{"compound": "OH-terminated α-cristobalite SiO₂(101) with 4.9 single Si-OH groups per nm²", "system": "loss peak (mostly the O-H stretch of OH bonded to La) in the infrared difference spectrum (after less before, reacting groups only, field normal to the surface, 20 cm-1 line width) of the step La-O-H* + Hf(NMe2)4 → La-O-Hf(NMe2)3* + HNMe2 (earlier: LaCp3 binds at O-H and loses Cp as CpH, then H2O replaces the grafted group's Cp with OH, releasing CpH (twice)), lateral cell size 1.6 nm²", "method": "r²SCAN+rVV10", "remark": "such values missed their lab check in r2SCAN+rVV10; other bonds also changed, which the equation doesn't show; the product may have lower forms", "harmonic frequency [1/cm]": 3864}
{"compound": "platinum dialuminide", "space_group": "No. 225", "system": "Fe_Al center, Δμ_i ≤ 0 and vacancy E_f ≥ 0 as the only bounds on the rich limits, no limits from other compounds", "method": "optB86b-vdW on r²SCAN geometries", "remark": "not checked against measurements", "defect formation energy of dissolved Fe, Pt-rich chemical potentials, bulk Fe reference [eV]": 0.50, "defect formation energy of dissolved Fe, Al-rich chemical potentials, bulk Fe reference [eV]": 1.82}